At the HSE06 ΔSCF on r²SCAN+rVV10 geometries level, an N atom (in C2H6N; bonded to 2 C, and to Hf of the surface) of the adsorbed product of the step Sn(NMe2)4 → Sn(NMe2)3* + NMe2* on pristine (-111) facet of m-HfO2 (adsorbate coverage of 0.76 per nm²) (remark: not checked against measurements; the product may have lower forms) shows a ΔEB(N 1s) vs. gas-phase Sn[N(CH3)2]4 (N bonded to 2 C and Sn) of -1.30 eV.